Computed values

When a two-dimensional (2D) nanosheet of InSbGeTe4 (space group R3m, No. 160) (2 layers) is calculated with r2SCAN+rVV10, the average nearest-neighbor distance is 2.947 Å, the vertical height h between the lowest and highest atoms is 24.19 Å and the mean layer spacing is 13.64 Å.